Calculated properties

HfF4(-111), reaction Hf(C2H5)3* + F* + Zn(C2H5)2(g) → Hf(C2H5)4* + ZnF(C2H5)(g) at a top Hf atom (originally bonded to 6 F), 1.78 nm² cell / RPBE//r2SCAN+rVV10 (remark: not checked against measurements) / reaction energy of the ligand's uptake 2.24 eV